Calculated properties

180° domain wall parallel to (101̄0) in CdS (wurtzite, P6_3mc), IDB*-type zigzag inversion domain boundary; r2SCAN+rVV10; mean bond distance around Cd atoms in the domain interior: 2.534 Å; mean bond length of Cd at the wall: 2.533 Å; mean cadmium bond length at the transition state of the moving domain wall: 2.518 Å
defect-pyrochlore CdZrO3, stress-free, space group Fd-3m; r2SCAN+rVV10 (remark: not checked against measurements; the defect-pyrochlore cell is probably only metastable; the defect-pyrochlore cell's phonons weren't tested); average bond length at the Cd sites: 2.452 Å; effective co-ordination number of cadmium: 6; average bond length at the Zr sites: 2.089 Å; effective co-ordination number of zirconium: 6
perovskite phase of CdSnO₃, Pnma, fully optimized at zero pressure; r2SCAN+rVV10 (remark: not checked against measurements); average bond length at the Cd sites: 2.343 Å; minimum Cd bond distance d_min: 2.245 Å; effective co-ordination number of cadmium: 5.7; maximum Cd displacement from the ideal position: 0.27 Å; average bond length at the Sn sites: 2.065 Å; minimum Sn bond distance d_min: 2.052 Å